Computed values

We ran RPBE on rescaled r2SCAN geometries on a freestanding 0.68-nm-thick (110)-oriented thin film of tetragonal MoSi2 in I4/mmm, #139 (3 atomic planes, ordered array of 5.6 N adatoms per nm² on the upper surface) and found that its density of states at the Fermi level (per atom of the conductor) is 0.375 states/(eV atom).
We ran transition-state theory on r2SCAN+rVV10 on Hf(NO3)4 adsorbed on a full inhibitor layer of butanethiol (bound by BuSH → C4H9S* + ½ H2; 5.7 per nm²), less one molecule per cell, on bare Ru(0001) (1.57 nm² cell) (remark: not checked against measurements; the adsorbed precursor is ionized, so this holds only at about one per cell; with estimated vibrations) and found that its Arrhenius activation energy of molecular desorption (250 °C) is 0.92 eV, its log10 of the prefactor of molecular desorption in s⁻¹ (250 °C) is 17.7, its log10 of the rate constant of molecular desorption in s⁻¹ (150 °C) is 6.6, its log10 of the rate constant of molecular desorption in s⁻¹ (250 °C) is 8.8 and its log10 of the rate constant of molecular desorption in s⁻¹ (350 °C) is 10.2.
We ran HSE06 on H interstitial migration in α-BeO (path: the lowest for long-range travel within one plane, charge -1) (remark: not checked against measurements) and found that its migration barrier is 1.37 eV, its migration volume (positive if pressure raises the barrier) is 3.6 Å³, its slope of the migration barrier with tensile biaxial strain in the (001) plane is 1 meV/%, its slope of the migration barrier with tensile strain under uniaxial stress along [100] (minimum over orientations) is 0 meV/% and its slope of the migration barrier with tensile strain under uniaxial stress along [100] (maximum over orientations) is 1 meV/%.
When self-trapped holes (peroxide, charge state +2) in amorphous In-Zn-O (In:Zn = 1:3) (Fermi level at the conduction band minimum, against the perfect film) is calculated with HISS (remark: a learned potential made the glass; not checked against measurements, and a related check on crystals missed), the standard deviation over sites at the top of the valence band of the formation energy (charge +2) is 0.55 eV.
We ran r2SCAN+rVV10 on isolated Mn atom on substrate-free 1T-ZrS2 single layer with a cross-layer S vacancy pair on nearest-neighbour top and bottom sites (at the transition state for crossing the sheet) and found that its deformation energy of the sheet is 1.12 eV.
We ran harmonic transition-state theory on r2SCAN+rVV10//rev-vdW-DF2 on the reaction BCl* → B* + Cl* on W(110) (remark: the same calculation in rev-vdW-DF2 missed its lab check on barriers) and found that its log10 of the forward rate constant in s⁻¹ (200 °C) is 6.4, its log10 of the forward rate constant in s⁻¹ (300 °C) is 7.4, its log10 of the forward rate constant in s⁻¹ (400 °C) is 8.1 and its log10 of the backward rate constant in s⁻¹ (300 °C, per site at unit coverages) is 1.6.
We ran HSE06 (partly with r2SCAN force constants) + T-matrix and Boltzmann transport on a Mg interstitial defect in corundum (Al2O3) (+2 charge state, 1 × 10²⁰ defects per cm³, excluding scattering by free carriers, isotropic average) (remark: the same calculation in r2SCAN missed its lab check on dopants that give free carriers; the defect's scattering is probably a little low) and found that its lattice thermal conductivity at 300 K (with only the defect's force-constant change, as if it had no mass) is 30.8 W/(m K).
We ran ωB97M-V//ωB97X-D3(BJ) on the gas-phase dissociation C3F8⁻ (much stretched) → C2F5 + CF3⁻ (parent molecule: octafluoropropane) (remark: not checked against measurements; the ion is at best metastable) and found that its dissociation energy at 0 K is 2.05 eV.
When a F interstitial defect in InAs (charge state -1, free-carrier scattering neglected, defect concentration 1 × 10²⁰ cm⁻³) is calculated with r2SCAN + T-matrix and Boltzmann transport (remark: this method missed its lab check on dopants that give free carriers; the defect's scattering is probably a little low; the host's gap nearly or wholly closes in this functional), the mean phonon-defect scattering rate (0.5 THz) is 0.073 ns⁻¹, the mean phonon-defect scattering rate (1 THz) is 2.6 ns⁻¹, the mean phonon-defect scattering rate (1.5 THz) is 48 ns⁻¹ and the mean phonon-defect scattering rate (2 THz) is 26 ns⁻¹.
We ran r2SCAN+rVV10 on a lone Ti adatom at a square-microfaceted A step on Ni(111) and found that its energy at the step's foot relative to the terrace is -1.019 eV.
When Ag on In's site in ZnInGaO4 in R3m is calculated with r2SCAN with HSE06 band edges (remark: a charge may not be stable), the lowest stable charge is -2 e.
When the reaction O-H* + MoO2Cl2 → O-MoO2Cl* + HCl at a full inhibitor layer of butylphosphonic acid (bound by BuPO3H2 + OH* → PC4H10O3* + H2O; 3.4 per nm²) on amorphous SiO2 with 4.1 OH per 100 Å² of surface (surface cell area 1.45 nm², p = 10 Pa) is calculated with transition-state theory on ωB97M-V//r2SCAN+rVV10 (remark: not checked against measurements; an unconfirmed saddle; one patch of a glass that a learned potential made; the slab has a lower form; with estimated vibrations), the log10 of the rate constant of the reaction from the adsorbed state in s⁻¹ (400 °C) is -2.2.
When *CNC(CH3)NCHO → *CHNC(CH3)NC + *O over Ir(111) is calculated with rev-vdW-DF2, the C-O distance in the transition state (breaking bond) is 1.97 Å, the magnitude of the transition state's imaginary frequency (rigid slab) is 333 cm-1, the net Bader charge on the adsorbate in the transition state is -1.09 e and the zero-point correction to the forward barrier is -0.10 eV.
When an O atom (bonded to 3 In and 1 Zn; 2.91 Å from the defect) at an O vacancy holding one H (charge +1; as H on metal; the missing O was bonded to 2 In and 1 Ga; nearest metals In at 2.0 Å, In at 2.2 Å, Ga at 2.9 Å, In at 3.3 Å and In at 3.9 Å) in a-In–Ga–Zn–O with cation ratio In:Ga:Zn = 4:1:1 is calculated with r2SCAN (remark: not checked against measurements; a learned potential made the glass; includes a lasting rearrangement of the glass; without the cell's charged background, about 0.2 eV higher per unit of positive charge; with the core hole its sign may differ), the initial-state O 1s binding-energy shift (relative to its element's mean in the defect-free film) is 0.08 eV and the initial-state O 1s binding-energy shift (relative to the same atom without the defect) is -0.03 eV.
We ran binary-encounter-Bethe (BEB) theory on Hartree-Fock orbitals with an ωB97M-V threshold on gaseous InH(NEtMe) (name: (ethylmethylamido)hydridoindium) (remark: not checked against measurements) and found that its electron-impact ionization rate coefficient (Maxwellian electrons, kT = 2 eV) is 7.6e-16 m³/s, its electron-impact ionization rate coefficient (Maxwellian electrons, kT = 3 eV) is 4.5e-15 m³/s, its electron-impact ionization rate coefficient (Maxwellian electrons, kT = 5 eV) is 2.4e-14 m³/s and its electron-impact ionization rate coefficient (Maxwellian electrons, kT = 10 eV) is 1.1e-13 m³/s.
When the aqueous equilibrium [TaO(OH)3(H2O)2] + CH2O2 ⇌ [Ta(CHO2)(OH)4(H2O)] + H2O (ligand, in any protonation state: formate) is calculated with ωB97M-V/SMD//B3LYP-D4 with 12 explicit outer waters plus a DLPNO-CCSD(T) correction found without them (remark: not checked against measurements, and ωB97M-V/SMD's mean absolute error on binding constants is 1.8 log units), the log10 of the equilibrium constant at 25 °C is -1.3.
When V_O defect in amorphous In-Zn oxide, In/Zn = 1/5 (structure 4, 150 atoms per cell, EF = EC, μ = ½E(O2)) is calculated with DD-PBE0 (remark: a learned potential made the glass; not checked against measurements; corrected for the glass's own relaxation), the formation energy at the most stable site (charge +2) is 2.36 eV and the formation energy at the most stable site (charge 0) is 2.77 eV.
We ran ωB97X-D3(BJ) on gaseous SnMe(NMe2) (name: (dimethylamido)(methyl)tin) and found that its Sn-C distance (center to ligand) is 2.180 Å, its Sn-N distance is 2.020 Å and its C-Sn-N angle is 97 degrees.
We ran LAK on r2SCAN geometries on InAs (space group F-43m) doped with 6.6×10²⁰ cm⁻³ Mg occupying 3.7% of the In sublattice (neutral dopant repeated periodically, cell clamped at the dopant-free r2SCAN+rVV10 lattice, SO coupling ignored) (remark: not checked against measurements) and found that its shift of the valence band edge on doping (aligned at the host's cores) is 0.035 eV, its spectral weight kept by the valence band edge is 99 %, its share of the valence band edge on Mg is 0.3 %, its shift of the conduction band edge on doping (aligned at the host's cores) is 0.098 eV, its spectral weight kept by the conduction band edge is 97 % and its share of the conduction band edge on Mg is 0.3 %.
We ran HSE06 on polar orthorhombic (Pca21) Hf0.5Zr0.5O2 with Gd on 18.8% of the cation sites and compensating vacancies on 4.69% of the O sites (relaxed lattice parameters and positions (zero stress), one Hf13Zr13Gd6O61 SQS, no configurational averaging) (remark: not checked against measurements; the polar phase is strongly distorted; a more distorted form of the stress-free polar phase is lower) and found that its lattice constant a is 5.266 Å, its lattice constant b is 5.146 Å and its lattice constant c is 5.160 Å.
When an O atom (bonded to 1 Ga and 4 Zn at 1.84 to 2.49 Å) in amorphous In-Ga-Zn oxide (In:Ga:Zn = 1:3:6) (defect-free, quenched sample 2) is calculated with LAK on r2SCAN geometries (remark: such values missed their lab check; a learned potential made the glass; the sign means little, as η is near 1), the quadrupole coupling C_Q of ¹⁷O is 2.54 MHz.
We ran r2SCAN on cubic Cu in Fm-3m, #225 (under [210] uniaxial tensile stress) and found that its transverse strain (perpendicular to the load and to [001], at 10% tensile strain) is 3.0 %.
When gaseous LaCp2(CF3) is calculated with PBE0-D3(BJ), the dipole moment is 3.99 D, the HOMO energy is -6.76 eV, the theoretical HOMO-LUMO gap is 5.28 eV, the zero-point energy is 469.3 kJ/mol, the standard entropy at 298 K is 527 J/(mol K) and the harmonic wavenumber of the strongest infrared band is 793 cm-1.
When β-Ga2O3 (C2/m) with Ge on 4.17% of the Ga sites (1.6×10²¹ cm⁻³) (periodic array of neutral dopants, site beside 4 O, at the undoped r2SCAN lattice, site symmetry m, no spin-orbit coupling) is calculated with HSE06 on r2SCAN geometries (remark: not checked against measurements; another form is close in energy, and other methods may prefer it), the Fermi level above the conduction band edge (undoped host with as many electrons in rigid bands) is 1.371 eV and the density of states at the Fermi level (undoped host with as many electrons in rigid bands) is 2.2e+21 per eV per cm³.